Task: estimate the WC result for Au substituting for Pt (9-fold site) in LaPt3B (space group P4mm) (16.7% Au).
Answer: DOS near EF (about ±0.4 eV) 0.408 states/eV per atom

Q: What does DFT (r2SCAN) give for ordered V6Mo0.5W0.5 (space group #2)?
A: The volume per atom is 13.6 Å³ per atom.

Task: estimate the DFT (r2SCAN) result for a (110) slab of CaLa2Pd (space group #62) (9.0 Å film).
Answer: average nearest-neighbor distance 2.860 Å, vertical distance between the film's topmost and bottommost nuclei 8.344 Å and closest atom–atom distance 2.690 Å

Q: What does r2SCAN+rVV10 give for a sheet of BiTe2 (space group C2/m) (1 layer)?
A: The E_f is -0.03 eV atom⁻¹.

Q: What does DFT (r2SCAN) give for Cs3KAg2As2 (space group Pm)?
A: The volume per atom is 35.4 Å³ per atom.

Task: estimate the hybrid DFT (HSE06) result for ReSi5N8 (space group #1) (middle pair).
Answer: calculated widest DOS gap near the Fermi level EF 1.549 eV and calculated E_LUMO − E_HOMO 1.549 eV

Task: estimate the SCAN+rVV10 result for CaRh4P3 (space group #123).
Answer: DOS near EF (about ±0.4 eV) 0.345 states/eV per atom

Q: What does DFT (LDA) give for Re_{Mn} in MnGaGe (space group #129) (1 in 8) (remark: doubtful: it includes the strain energy of another functional's geometry)?
A: The substitution energy is -0.43 eV.

Task: estimate the optB86b-vdW result for Ti2CrSi2 (space group P4/mbm) (remark: doubtful: it includes the strain energy of another functional's geometry).
Answer: E_f -0.61 eV atom⁻¹

Task: estimate the N12 result for In4NPAs2 (space group P-42m).
Answer: DOS near EF (about ±0.4 eV) 0.171 states/eV per atom

Q: What does hybrid DFT (HSE06) give for Sb_{Se} in a sheet of Nb2WS4Se2 (1 in 8) (remark: doubtful: it includes the strain energy of another functional's geometry)?
A: The substitution energy is 1.53 eV.

Q: What does PET-OMAD-S (machine-learned potential) give for PbClBr (space group Pnma)?
A: The E_f is -1.11 eV atom⁻¹.

Task: estimate the DFT (PBEsol) result for NaLiMnBr2Cl2 (space group Pm).
Answer: polycrystalline longitudinal elastic wave velocity vl 3.356 km s⁻¹, speed of sound (shear waves, polycrystal) 1.931 km s⁻¹ and Debye temperature derived from elastic moduli 223.2 K

Q: What does r2SCAN+SOC give for W substituting for Hf in ScHfPt4In2 (space group P-6m2) (1 in 4)?
A: The DOS near EF (about ±0.4 eV) is 0.470 states/eV per atom.

Q: What does DFT (PBEsol) give for v_{V} (q = 0) in SrVNiAs2 (space group #119) (25-atom cell)?
A: The DOS near EF (about ±0.4 eV) is 0.586 states/eV per atom, the net spin magnetization integrated over the cell is 0.000 Bohr magnetons and the highest spin moment of any atom is 0.000 Bohr magnetons.

Q: What does LAK give for v_{Ta} (q = 0) (next to 1 Al, 12 Cr and 3 Ta) in Ta3VCr7Al (space group #156) (36-atom cell, from the pure elements) (remark: doubtful: it includes the strain energy of another functional's geometry)?
A: The formation energy is 5.31 eV.

Q: What does DFT (r2SCAN) give for Si_{Ga} (site 3 of 8) in ordered GaAs0.75Sb0.25 (space group #8) (1 in 24)?
A: The lattice constant a is 7.112 Å, the b-axis lattice constant is 4.107 Å, the c-axis length is 26.73 Å, the average bond length at the dopant site (4 nearest neighbors) is 2.419 Å and the volume change per atom is 0.161 %.

Q: What does PBEsol+D3(BJ) give for Al substituting for Ga in SrMgZnGa2 (space group I-4m2) (25% Al)?
A: The DOS near EF (about ±0.4 eV) is 0.424 states/eV per atom.

Q: What does MS1 give for a (010) slab of Fe2Co2Al7 (space group #12) (11.1 Å film)?
A: The DOS near EF (about ±0.2 eV) is 0.256 states/eV per atom, the spin polarization near EF is 41.66 % and the highest spin moment of any atom is 1.561 Bohr magnetons.

Task: estimate the DFT (PBEsol) result for Sb_{Ga} (q = 0) in GaGe2Sb (space group #122) (32-atom cell).
Answer: DOS near EF (about ±0.4 eV) 0.274 states/eV per atom

Q: What does MACE-MPA-0 (machine-learned potential) give for AuRhO2 (space group #194)?
A: The compression modulus is 141 GPa.

Q: What does GAM give for a (110) slab of WPd3Cu2 (space group #123) (7.8 Å film) (remark: doubtful)?
A: The DOS near EF (about ±0.2 eV) is 0.696 states/eV per atom.

Q: What does DFT (PBEsol) give for W substituting for Y (17-fold site) in YSi3 (space group I4/mmm) (1 in 8)?
A: The DOS near EF (about ±0.4 eV) is 0.405 states/eV per atom.

Task: estimate the LDA (VWN) result for TiMnCo2 (space group #123).
Answer: DOS near EF (about ±0.4 eV) 0.715 states/eV per atom, spin polarization near EF -0.23 % and highest spin moment of any atom 2.990 Bohr magnetons